DFT results

* InGa₂AlO₆ (space group Cm), neutral vacant O site (Va_O) (next to 1 Ga and 2 In), 30-atom supercell, elemental reference states: WC defect formation energy 1.91 eV
* Sn3GeO8 (space group Immm), neutral O vacancy (site 2 of 3), 24-atom cell, from the pure elements: SevenNet-l3i5 (machine-learned potential) defect formation energy 3.94 eV
* layered Li₂MnO₃ (space group C2/m), neutral vacant Mn site (Va_Mn), 36-atom supercell, elemental reference states: LDA (remark: doubtful: it includes the strain energy of another functional's geometry) defect formation energy 7.97 eV
* Li₁₅Si₄ (space group I-43d), neutral vacant Li site (Va_Li) (12-fold site), in the lithium-rich limit, using a cell of 38 atoms: PBE (remark: doubtful: it includes the strain energy of another functional's geometry) defect formation energy 1.53 eV
* In₆Al (space group C2/m), neutral vacant Al site (Va_Al), in the aluminum-rich limit, using a cell of 35 atoms: LDA (remark: doubtful: it includes the strain energy of another functional's geometry) defect formation energy 0.09 eV
* Cu₂Al₃ (space group P-3m1), neutral O interstitial (Oᵢ), in the copper-rich limit, using a cell of 30 atoms: PBE defect formation energy -2.49 eV
* wurtzite magnesium oxide (space group P6₃mc), neutral H interstitial (Hᵢ), in the oxygen-rich limit, using a cell of 48 atoms: MACE-MPA-0 (machine-learned potential) defect formation energy 1.15 eV
* MgCdZn₂Te₄ (space group P-4m2), neutral Cd-on-Te antisite (Cd_Te) (next to 2 Cd and 2 Zn), 32-atom supercell, elemental reference states: PET-OMat-S (machine-learned potential) defect formation energy 2.80 eV
* TiNb₂MoN₄ (space group P-3m1), neutral Nb-on-Mo antisite (Nb_Mo), 32-atom supercell, elemental reference states: PBE (remark: doubtful: it includes the strain energy of another functional's geometry) defect formation energy -1.27 eV
* Na2NbSbO6 (space group R3), neutral O vacancy (3-fold site), 40-atom cell, from the pure elements: PBE defect formation energy 3.64 eV
* 2H-aluminum nitride, neutral vacant Al site (Va_Al), in-plane strain: -0.5% biaxial, plane: (0001), cell size: 36 atoms, μ_N at the N-rich limit: WC (remark: doubtful: it includes the strain energy of another functional's geometry) defect formation energy 6.68 eV
* Hf₅CN₄ (space group Immm), neutral vacant Hf site (Va_Hf) (site 2 of 3), 30-atom supercell, elemental reference states: LAK (remark: doubtful: it includes the strain energy of another functional's geometry) defect formation energy 2.36 eV
* InGa₂N₃ (space group I-4m2), neutral vacant In site (Va_In), 30-atom supercell, elemental reference states: PET-OMat-S (machine-learned potential) defect formation energy 5.55 eV
* ScTaInC (space group P-6m2), neutral vacant Ta site (Va_Ta), 32-atom supercell, elemental reference states: PBE (remark: doubtful: it includes the strain energy of another functional's geometry) defect formation energy 4.58 eV
* cubic dicalcium germanide, neutral vacant Ge site (Va_Ge), in the germanium-rich limit, using a cell of 48 atoms: PET-OMat-S (machine-learned potential) defect formation energy 2.60 eV
* TaNb2C3 (space group P-3m1), neutral Ta-on-Nb antisite, 24-atom cell, from the pure elements: SevenNet-0 (machine-learned potential) defect formation energy -0.25 eV
* RuAl2 (space group Fddd), neutral Al-on-Ru antisite, 24-atom cell, Ru-rich: PBE (remark: doubtful: it includes the strain energy of another functional's geometry) defect formation energy 4.99 eV
* TiNbAl₆ (space group Cmmm), neutral vacant Nb site (Va_Nb), 32-atom supercell, elemental reference states: PBE (remark: doubtful: it includes the strain energy of another functional's geometry) defect formation energy 2.56 eV
* NaCuAs (space group P6₃/mmc), neutral vacant As site (Va_As), 24-atom supercell, elemental reference states: PBE+D3(BJ) defect formation energy 1.90 eV
* In₄P₂AsSb (space group R3m), neutral vacant P site (Va_P) (site 2 of 2), 32-atom supercell, elemental reference states: PET-OMat-S (machine-learned potential) defect formation energy 1.74 eV
* ilmenite-type sodium niobate, neutral vacant Nb site (Va_Nb), 40-atom supercell, elemental reference states: PBE (remark: doubtful: it includes the strain energy of another functional's geometry) defect formation energy 16.67 eV
* stannite Cu2CdGeSe4 (space group I-42m), neutral Ge vacancy, 32-atom cell, from the pure elements: r²SCAN+D3(BJ) (remark: doubtful: it includes the strain energy of another functional's geometry) defect formation energy 2.89 eV
* InGaSSe (space group R3m), neutral vacant S site (Va_S), 28-atom supercell, elemental reference states: PBE+D3 (remark: doubtful: it includes the strain energy of another functional's geometry) defect formation energy 3.34 eV
* Sc₄AlInN₆ (space group Cmmm), neutral vacant N site (Va_N) (site 1 of 4), 24-atom supercell, elemental reference states: PBE defect formation energy 1.77 eV
* Ta₂WMoS₈ (space group Pmm2), neutral vacant Ta site (Va_Ta) (site 2 of 2), 24-atom supercell, elemental reference states: MACE-MPA-0 (machine-learned potential) (remark: doubtful: it includes the strain energy of another functional's geometry) defect formation energy 5.84 eV
* Si₂GeSn (space group P-6m2), neutral vacant Sn site (Va_Sn), 32-atom supercell, elemental reference states: r²SCAN (remark: doubtful: it includes the strain energy of another functional's geometry) defect formation energy 1.96 eV
* Ga₃AlP₃As (space group P3m1), neutral Al-on-P antisite (Al_P) (next to 1 Al and 3 Ga), 32-atom supercell, elemental reference states: r²SCAN (remark: doubtful) defect formation energy 3.27 eV
* tin monoxide, neutral vacant O site (Va_O) in a sheet, in the oxygen-rich limit, using a cell of 36 atoms: PBE+D3 defect formation energy 3.82 eV
* Ge₃Si (space group Imm2), neutral vacant Ge site (Va_Ge) (next to 2 Ge and 2 Si), in the germanium-rich limit, using a cell of 32 atoms: PBE (remark: doubtful: it includes the strain energy of another functional's geometry) defect formation energy 2.22 eV
* spinel zinc orthostannate (space group Fd-3m), neutral vacant Zn site (Va_Zn), 28-atom supercell, elemental reference states: r²SCAN defect formation energy 6.36 eV
* Ta₂NbC₃ (space group P-3m1), neutral vacant Nb site (Va_Nb), 24-atom supercell, elemental reference states: PBE (remark: doubtful: it includes the strain energy of another functional's geometry) defect formation energy 4.11 eV
* CdZn4O5 (space group Cm), neutral O vacancy (site 2 of 5), 30-atom cell, from the pure elements: LDA (remark: doubtful: it includes the strain energy of another functional's geometry) defect formation energy 4.50 eV